Calculations on CaBeO2 (calcium beryllium oxide) (I-42d) with r²SCAN yield a calculated electronic band gap of 5.5 eV.

Calculations on LiSrBr2Cl (Pnma) with r2SCAN+rVV10 yield a total magnetic moment per atom of 0.0 Bohr magnetons per atom.

Calculations on Ti4N5 (titanium nitride) (C2/m) with r²SCAN yield a bulk modulus of 246 GPa, a rigidity modulus of 155 GPa and an elastic modulus of 385 GPa.

Calculations on Si: the Si(001) surface with 2 Ge, 1 Sb and 1 Si added, structure 24cbec with our DFT code (PBEsol) yield an energy relative to the starting structure of -1.70 eV.

With r²SCAN, we obtain for Sc3AlN (Pm-3m) a formation energy from the elements of -1.2 eV atom⁻¹.

With GGA-PBE, we obtain for the (10-10) facet of hexagonal close-packed lutetium an electron work function of 3.5 eV. In experiments on Lu (hcp, P63/mmc), the work function is 3.3 eV.

With r2SCAN+rVV10, we obtain for HgCd2F6 (mercury cadmium fluoride) (I4/mmm) a formation energy from the elements of -2.2 eV atom⁻¹.

Calculations on the (10-11) facet of lithium hexafluoroplumbate (Li2PbF6) (P-31m) with HSE06, with the vacuum from r2SCAN+rVV10 yield an ionization potential from the HSE06 hybrid functional of 11.96 eV and an electron affinity (EA) from the HSE06 hybrid functional of 6.54 eV.

With r²SCAN, we obtain for Pa2Sb (protactinium antimonide) (I4/mmm) a calculated electronic band gap of 0.0 eV.

With r2SCAN+rVV10, we obtain for KSb4O6I (P6/mmm) a mass per unit volume of 4.67 g/cm^3 and a cohesive energy (E_coh) of 3.98 eV atom⁻¹.

With our DFT code (r2SCAN), we obtain for Ga-doped Ge (10^20.6 cm⁻³) grown at 900 °C (remark: in holes, at the solubility limit) a doping limit in cm⁻³ (log10) of 20.94.

With r2SCAN+rVV10, we obtain for Ca2InN (calcium indium nitride) (Cmcm) a formation energy from the elements of -0.9 eV atom⁻¹.

Calculations on the N–Nb pair (3-fold coordinated N) in 2-nm-thick HfO2 on top of 1.6-nm-thick SiO2 with HSE06 trap levels in a multiphonon trap-assisted tunnelling and Tsu-Esaki device model yield a base-10 logarithm of the gate leakage current density in A·cm⁻² of -3.82.

Calculations on the (111) facet of Pd4P (palladium phosphide) (P-421c) with r²SCAN yield a surface energy of 1.5 J/m^2.

With r2SCAN+rVV10, we obtain for CsIr2B2 (cesium iridium boride) (I4/mmm) a total magnetic moment per atom of 0.0 Bohr magnetons per atom.

With r²SCAN, we obtain for Pt4PbP6 (C2/c) a formation energy from the elements of -0.7 eV atom⁻¹.

Calculations on Al1 As1 Ga1 I1 (Cmcm) with r2SCAN+rVV10 yield a volume of 28 Å³/atom.

Calculations on Ir4Cd2B3 (iridium cadmium boride) (Imm2) with r2SCAN+rVV10 yield a total magnetic moment per atom of 0.0 Bohr magnetons per atom.

Calculations on the (112) facet of PrFeSi3 (praseodymium iron silicide) (I4mm) with r²SCAN yield a surface energy of 1.2 J/m^2.

Calculations on TiC metal gate on 2.5 nm HfO2 over a 0.7 nm SiO2 interfacial layer (3 N incorporated in the O plane, 2 Al and 2 Ga in the contact plane) with GGA-PBE yield a work of separation W_sep of 5.35 J/m^2.

Calculations on LuTi2Si (Cmcm) with r²SCAN yield a mass per unit volume of 6.56 g/cm^3, an energy above the convex hull of competing phases of 20 meV per atom, a cohesive energy (E_coh) of 5.12 eV atom⁻¹ and a Fermi-level density of states of 0.72 per eV per atom.

With r²SCAN, we obtain for CsThAu4 intermetallic (P6/mmm) a formation energy from the elements of -0.5 eV atom⁻¹.

With our DFT code (PBEsol), we obtain for HfO2: polar orthorhombic HfO2 with 1 O and 2 Ti added, and 2 Hf removed, in charge state −2, structure 220112 an energy relative to the starting structure of -0.16 eV.

With GGA-PBE, we obtain for CsLi2Pt6 intermetallic (P-62m) a volume of 22 Å³/atom.

Calculations on Ba3P2 (R-3c) with r2SCAN+rVV10 yield a mass per unit volume of 3.86 g/cm^3, an energy above the convex hull of competing phases of 69 meV per atom and a cohesive energy (E_coh) of 3.94 eV atom⁻¹.

With r²SCAN, we obtain for NpGe2Si (P4/mmm) a maximum local moment m_max of 3.21 Bohr magnetons, a magnetization of 0.00 T, a modulus of the electron spin polarization P(EF) of 0.0 % and an E(lowest non-FM order) − E(FM) of -145 meV per magnetic atom.

Calculations on BAs, doped with 10^18.83 cm⁻³ Be, grown at 900 °C with anion share 0 and 10^−1 bar of hydrogen, annealed at 600 °C with VASP (PBEsol) (remark: an upper limit) yield a compensating charge density (log10 of the value in cm⁻³) of 12.

Calculations on barium zincate (BaZnO2) (Cmcm) (ion: Mn2+) with r2SCAN+U, scaled to measurement yield a r²SCAN+U emission energy Eem of Mn²⁺ of 2.24 eV.

With r²SCAN, we obtain for orthorhombic magnesium silicon nitride a volume of 11 Å³/atom.

With band alignment in G0W0 (on r2SCAN's bands), we obtain for the (001) facet of Na8HgCd3Br16 (sodium mercury cadmium bromide) (Pm) a G0W0 ionization potential of 9.43 eV and an E_vac − E_CBM (G0W0, most stable face) of 5.20 eV.

Calculations on the neutral charge state of OV in 3C-SiC with r2SCAN with broken-symmetry determinants yield a triplet-to-singlet excitation energy of 0.19 eV.

Calculations on YVSi (yttrium vanadium silicide) (P4/nmm) with r²SCAN yield a total magnetic moment per atom of 0.2 Bohr magnetons per atom.